| Formula | Symmetry | Case | Functional | Remark | Result |
|---|---|---|---|---|---|
| trigonal Sc$_6$SnPbS | P3m1 | - | SOGGA | - | density of states within about 0.4 eV of the Fermi energy 1.076 states/eV per atom; mixing enthalpy with respect to P-3m1 Sc$_6$Sn$_2$S and P-3m1 Sc$_6$Pb$_2$S 0.624 meV/atom |
| orthorhombic Mg$_7$CuPb$_4$ | Imm2 | two dopants in close proximity | HSE06 hybrid DFT | - | density of states within about 0.4 eV of the Fermi energy 0.179 states/eV per atom |
| orthorhombic Ag$_4$Pd$_2$InSb | Immm | - | MS-PBEl | - | density of states within about 0.4 eV of the Fermi energy 0.368 states/eV per atom |
| monoclinic Sc$_2$TiRu$_3$Si$_3$ | Cm | - | HLE17 | - | density of states within about 0.4 eV of the Fermi energy 0.480 states/eV per atom |
| orthorhombic PdNiPtSi$_2$ | Pmc2$_1$ | - | WC | - | density of states within about 0.4 eV of the Fermi energy 0.196 states/eV per atom |
| FeCo2PtNi4 | P4mm | neutral Co vacancy, 32-atom cell | DFT (PBEsol) | - | density of states within about 0.4 eV of the Fermi energy 1.141 states/eV per atom; spin polarization near the Fermi level -46.67 %; net μ$_{spin}$ per cell 33.91 μB; maximum local spin moment 2.838 μB |
| orthorhombic Mg$_4$La$_2$RhAg | Amm2 | yttrium replacing lanthanum (13-fold site), 1 in every 8 substituted | r2SCAN meta-GGA | - | density of states within about 0.4 eV of the Fermi energy 0.566 states/eV per atom |
| tetragonal ordered W$_{0.75}$Mo$_{0.25}$Si$_2$ | P4/mmm | neutral silicon vacancy defect (site 3 of 4), 48-atom supercell | BEEF-vdW | - | density of states within about 0.4 eV of the Fermi energy 0.244 states/eV per atom |
| Ce2Fe12P7 | P-6 | As substituting for P (site 1 of 3), 1 in 14 | DFT-LDA | - | density of states within about 0.4 eV of the Fermi energy 1.015 states/eV per atom; spin polarization near the Fermi level 1.55 %; net μ$_{spin}$ per cell 1.007 μB; maximum local spin moment 0.365 μB |
| niobium | - | - | optB88-vdW | - | density of states within about 0.4 eV of the Fermi energy 1.465 states/eV per atom |
| triclinic AuCu$_5$Sn$_5$Bi | P1 | - | r²SCAN-L | - | density of states within about 0.4 eV of the Fermi energy 0.377 states/eV per atom |
| monoclinic HfTi$_3$CrN$_4$ | Cm | - | DFT (PBEsol) | - | density of states within about 0.4 eV of the Fermi energy 0.391 states/eV per atom; spin polarization near the Fermi level -10.60 %; maximum local spin moment 0.490 μB; mixing enthalpy with respect to I4/m Ti$_4$CrN$_4$ and I4/m Hf$_4$CrN$_4$ 23.61 meV/atom |
| triclinic Ba$_2$Mg$_3$Si$_4$ | P-1 | - | r2SCAN meta-GGA | - | density of states within about 0.4 eV of the Fermi energy 0.252 states/eV per atom |
| tetragonal Np$_2$Pd$_2$In | P4/mbm | - | HSE06 hybrid DFT | not the ground state; doubtful: the cells may be in different spin or electronic states, so their differences needn't come from the stated change | density of states within about 0.4 eV of the Fermi energy 0.510 states/eV per atom; spin polarization near the Fermi level 12.53 % |
| monoclinic Sc$_6$InS$_4$ | P2$_1$/m | - | HSE06 hybrid DFT | - | density of states within about 0.4 eV of the Fermi energy 0.428 states/eV per atom |
| YRhAl5 | P4/mmm | neutral Al-on-Y antisite, 56-atom cell | mBEEF | - | density of states within about 0.4 eV of the Fermi energy 0.287 states/eV per atom |
| hexagonal Ti$_3$Ir$_2$Ga$_3$ | P-62m | - | TASK | - | density of states within about 0.4 eV of the Fermi energy 0.356 states/eV per atom |
| MgTaRh2 | I4/mmm | neutral Mg vacancy, 32-atom cell | DFT (PBEsol) | - | density of states within about 0.4 eV of the Fermi energy 0.400 states/eV per atom |
| tetragonal Zr$_5$Te$_4$ | I4/m | magnesium replacing zirconium (7-fold site), 1 in every 15 substituted | r2SCAN meta-GGA | - | density of states within about 0.4 eV of the Fermi energy 0.634 states/eV per atom |
| rhombohedral Pd$_6$TeS$_5$ | R32 | - | DFT (PBEsol) | - | density of states within about 0.4 eV of the Fermi energy 0.562 states/eV per atom |
| monoclinic Zr$_2$TiGa$_2$ | C2/m | - | vdW-DF-cx | - | density of states within about 0.4 eV of the Fermi energy 0.939 states/eV per atom |
| monoclinic platinum sesquisulfide | C2/m | - | GAM | - | density of states within about 0.4 eV of the Fermi energy 0.241 states/eV per atom |
| hexagonal Mg$_3$RhPd$_2$Ga$_3$ | P-62m | - | DFT-LDA | - | density of states within about 0.4 eV of the Fermi energy 0.418 states/eV per atom |
| orthorhombic CaLa$_2$Cu$_4$Si$_4$ | Immm | - | HSEsol | - | density of states within about 0.4 eV of the Fermi energy 0.328 states/eV per atom |